At the r2SCAN+D3(BJ) level, Se-site As (site 3 of 5) in Mo₃VSe₇Te (space group No. 8) (1 of 28 replaced) shows an a-axis lattice constant of 11.61 angstrom, a b of 6.690 angstrom, a c-axis length of 6.666 angstrom, an average distance from the dopant site to its 3 nearest neighbors of 2.539 angstrom and a per-atom volume change ΔV/V0 of -0.459 %.
According to r2SCAN meta-GGA, BiSnO₂Br (space group No. 42) has a harmonic mean of the directional hole effective masses of 1.539 m₀.
According to HSE06 hybrid DFT, the (100) surface of NaAgN₂O₄ (space group No. 43) (7.7 Å thin film) has a calculated energy band gap of 3.8 eV.
According to GGA-PBEsol, CuGa₂PSe₂ (space group No. 119) has a bulk modulus of 75 GPa.
At the HSE06+D3(BJ) level, VCl₂I (space group No. 38) shows a largest local magnetic moment (spin contribution) of 1.865 μ_B.
At the r2SCAN meta-GGA level, Rb₂MgFeH₆ (space group No. 164) shows an E_form of -0.3 eV per atom.
According to GGA-PBEsol, Mn-site Al in PbMn₂O₆ (space group No. 162) (1 of 6 replaced) (remark: not the ground state) has an energy of substitution of -2.0 eV.
According to r2SCAN meta-GGA, vanadium-site Y in L12 VRh₃ (1 of 8 replaced) has an a-axis lattice constant of 3.804 angstrom, an average distance from the dopant site to its 12 nearest neighbors of 2.798 angstrom and a per-atom volume change ΔV/V0 of 2.443 %.
According to HSE06 hybrid DFT, the (100) surface of KAg₂SbSe₄ (space group No. 121) (7.0 Å thin film) (remark: doubtful: the cells may differ in a second way, such as a distortion that only some of them made, so their differences needn't come from the stated change) has a calculated energy band gap of 1.9 eV.
At the OFR2 level, Ba2SrTiAl2O9 (space group P-3m1) shows a calculated energy band gap of 0.0 eV.
According to GGA-PBEsol, Nb-site Zr (4-fold site) in potassium triniobate (space group No. 11) (1 of 12 replaced) (remark: doubtful: it relaxed to a cell whose proportions differ from the given one's by over 8%) has a net magnetic moment of the simulation cell (spin only) of 1 μ_B and a largest local magnetic moment (spin contribution) of 0.143 μ_B.
At the mBEEF level, the (100) surface of WFeIr₂ (space group No. 139) (7.7 Å thin film) (remark: doubtful: it includes the strain energy of another functional's geometry) shows a surface formation energy of 3.4 J/m^2.